First-principles data

When splitting of Ti(NH)Cl2* into TiCl2* + NH* on the mixed nitrogen/titanium-terminated TiN(100) surface is calculated with r2SCAN+rVV10//rev-vdW-DF2 (remark: this method puts whole depositions too far uphill), the reaction energy (each species adsorbed separately) is 1.88 eV.

We ran ωB97M-V//ωB97X-D3(BJ) on the gas-phase dissociation InMe(NH2)2⁺ → In(NH2)2 + CH3⁺ (remark: not checked against measurements; a structure keeps a stray imaginary mode) and found that its dissociation energy at 0 K is 4.34 eV.

We ran PBE0-D3(BJ)/SMD//B3LYP-D4 on the Si-Sn bond-breaking step in wet etching of SiGeSn (modeled by the SiH3-SnH3 cluster) by liquid water (direct mechanism in pure water, no adduct, 3 extra explicit H2O) (remark: this method missed its lab check; the change with temperature is unreliable) and found that its log10 of the Eyring rate per bond in s⁻¹ (80 °C, in pure water) is 0.9 and its log10 of the Eyring rate per bond in s⁻¹ (160 °C, in pure water) is 2.0.

We ran LDA on polar orthorhombic (Pca21) HfO2 with La on 6.25% of the cation sites and compensating vacancies on 1.56% of the O sites ((111) film at +1% biaxial strain, one quasi-random Hf30La2O63 cell) (remark: not checked against measurements) and found that its mean static permittivity (at fixed strain) is 23.1, its static permittivity normal to the film (at fixed strain) is 22.5, its mean optical permittivity is 5.13, its static permittivity along the long axis a (at fixed strain) is 20.5, its static permittivity along b (at fixed strain) is 24.8 and its static permittivity along the polar axis c (at fixed strain) is 24.1.

When the reaction MoCl* → Mo* + Cl* on Mo(321) precovered with 16.2 Si per nm² (1.11 nm² cell) is calculated with harmonic transition-state theory on optB88-vdW//rev-vdW-DF2 (remark: the same calculation in rev-vdW-DF2 missed its lab check on clean surfaces' barriers; the surface itself rearranges; the layer rearranges into a higher form than its reference, and a lower one may exist), the log10 of the backward rate constant in s⁻¹ (300 °C, per site at unit coverages) is 9.1.

We ran transition-state theory on RPBE with PBEsol's prefactor on a single Cu adatom on one layer of pseudomorphic Co on Cu(100) (remark: not checked against measurements; the added element's arrangement is assumed) and found that its rate per path of hopping in the easiest direction (25 °C) is 14000 s⁻¹, its rate per path of hopping in the easiest direction (100 °C) is 680000 s⁻¹, its rate per path of hopping in the easiest direction (250 °C) is 5.7e+07 s⁻¹ and its rate per path of hopping in the easiest direction (400 °C) is 6.6e+08 s⁻¹.

When the reaction Si-O + NH3 → Si-NH2 + H-O of one molecule with one Si-O bond in amorphous Si2N2O (at one 1.63 Å bond picked for a low transition state, with the attacked Si bonded to 3 O and 1 N, and the leaving O to 2 Si at an angle of 122° to the bond) is calculated with r2SCAN on r2SCAN+rVV10 geometries (remark: the same calculation in r2SCAN+rVV10 missed its lab check on reaction energies; a learned potential made the glass; the attacked bond doesn't fully break), the reaction energy (from the free gas and the empty glass, negative if favourable) is 0.33 eV.

When the reaction Al(EtCp)(CH3)2* → Al(CH3)2* + (EtCp)* on Al/Ni-terminated NiAl(110) is calculated with harmonic transition-state theory on r2SCAN+rVV10//rev-vdW-DF2 (remark: the same calculation in rev-vdW-DF2 missed its lab check on barriers; no saddle was found on the path), the log10 of the backward rate constant in s⁻¹ (300 °C, per site at unit coverages) is 8.8 and the log10 of the reaction probability per collision from the gas (300 °C) is 0.0.

When the gas-phase dissociation AlMe(NH3)⁺ → Al(NH3) + CH3⁺ is calculated with ωB97M-V//ωB97X-D3(BJ) (remark: not checked against measurements; a structure keeps a stray imaginary mode), the dissociation energy at 0 K is 6.47 eV.

When AuLu2 (Pnma, orthorhombic) (r²SCAN geometry, b < a < c setting) is calculated with r2SCAN + Boltzmann transport with a constant relaxation time (remark: this method missed its lab check on Hall coefficients for a constant mean free path; the mean Hall coefficient's sign depends on the scattering that is assumed), the ordinary weak-field Hall coefficient at 295 K (negative if electron-like) (field along a) is 10.9 ×10⁻¹⁰ m³/C, the ordinary weak-field Hall coefficient at 295 K (negative if electron-like) (field along b) is -20.7 ×10⁻¹⁰ m³/C, the ordinary weak-field Hall coefficient at 295 K (negative if electron-like) (field along c) is 8.80 ×10⁻¹⁰ m³/C and the ordinary weak-field Hall coefficient at 295 K (negative if electron-like) (averaged over directions) is -0.336 ×10⁻¹⁰ m³/C.

We ran rev-vdW-DF2 on an ordered monolayer of the alkene C4H8 (Si-H* + R-CH=CH2 → Si-CH2CH2R*, R = ethyl) on H–Si(111) (one H on each surface Si) (coverage 5.21 molecules nm⁻², 2 per surface cell) (remark: not checked against measurements) and found that its reaction energy per molecule (from the uncoated surface and the gas, negative if favourable) is -1.29 eV and its reaction energy per area (from the uncoated surface and the gas, negative if favourable) is -6.7 eV/nm².

We ran CCSD(T)//ωB97X-D3(BJ) on dissociative electron ionisation of an isolated GeF2Br2 molecule giving neutral GeFBr2, F⁺ and 2 outgoing electrons (remark: not checked against measurements) and found that its thermochemical threshold energy at 0 K is 22.52 eV.